Simulation summary

rigid-ion Morse (force field) predicts that MgZnSi2O6 (space group Cm) (+2% uniaxial strain along [010]) has a V/N of 10.1 A^3/atom.
DFT-PBE predicts that NbTiO4 (space group I-4m2) has a V/N of 12.5 A^3/atom.
MACE-MPA-0 (machine-learned potential) predicts that Li2TaNbO6 (space group C2/c) has a V/N of 12.6 A^3/atom.
DFT-PBEsol predicts that WMo5N6 (space group C2/m) (+3% uniaxial strain along [001]) has a maximum distance from W to its first-shell neighbors of 2.171 Å and a strain averaged over the two transverse directions of -0.763 %.